Simulation summary

trigonal Hf3TiBi2As2 (P-3m1, no. 164), ordering with P-3m1 symmetry, 0% of pairs unlike
functional: WC
remark: doubtful: it includes the strain energy of another functional's geometry
formation energy: -0.65 eV per atom

orthorhombic Pt5PdCo6 (Immm, no. 71), +0.8% isotropic strain within the (001) plane
functional: PET-OMat-S (machine-learned potential)
mean in-plane stress, positive in tension: 1.782 GPa

tetragonal HfIrSi5 (P4/mmm, no. 123)
functional: r2SCAN+D3(BJ)+SOC
density of states within about 0.2 eV of the Fermi level: 0.488 states/eV per atom

SiSe2 (I4/mcm)
functional: HSE06+BSE
binding energy of the lowest direct exciton: 0.680 eV

orthorhombic ZrV2S (Cmcm, no. 63)
functional: DFT-HSE06
elastic Debye temperature: 577.4 K

orthorhombic AlB5N3As3 (Amm2, no. 38)
functional: r2SCAN+rVV10
formation energy: 0.02 eV per atom

trigonal AuAgPd2In2 (P3m1, no. 156), under biaxial strain of +3% in the (0001) plane, other dimensions fixed
functional: TM
density of states within about 0.2 eV of the Fermi level: 0.399 states/eV per atom

monoclinic Ni6Ga2In (C2/m, no. 12)
functional: DFT-HSE06
density of states within about 0.2 eV of the Fermi level: 0.412 states/eV per atom

tetragonal CsNaPo (P4/nmm, no. 129)
functional: DFT-HSE06
onset of strong absorption (10 per μm): 3.230 eV
reflectance at 589 nm: 16.98 %
refractive index at 589 nm: 2.401
extinction coefficient at 589 nm: 0.010
refractive index at 193 nm: 1.145
extinction coefficient at 193 nm: 1.384

LiZrPt2 (P4/mmm)
functional: DFT-PBEsol
density: 12.82 g/cm³
mean distance to the nearest neighbour: 2.721 Å
lattice constant a: 3.348 Å
lattice constant c: 5.642 Å
mean distance from the Zr site to its 12 nearest neighbours: 2.889 Å

orthorhombic NiAg8In5 (Amm2, no. 38)
functional: DFT-r2SCAN
density of states within about 0.4 eV of the Fermi level: 0.328 states/eV per atom

monoclinic ordered Mg0.25Hg0.75Se (C2/m, no. 12)
functional: DFT-PBEsol
volume: 23.3 Å³ per atom

HfTi3O8 (Immm)
functional: DD-RSH-CAM
calculated smallest direct gap: 4.666 eV

orthorhombic Mg2CdSnO4 (Imm2, no. 44)
functional: SCAN
remark: doubtful
electron effective mass: 0.85 electron masses

trigonal Fe3Ni2 (P-3m1, no. 164)
functional: DFT-PBEsol
lattice constant a: 3.855 Å
lattice constant c: 4.772 Å
density: 7.705 g/cm³
mean distance to the nearest neighbour: 2.332 Å

tetragonal Lu2NBi (P4/nmm, no. 129), under 4 GPa
functional: HISS
remark: doubtful: the k-points may have missed a band edge, or a crossing of bands
calculated band gap: 0.24 eV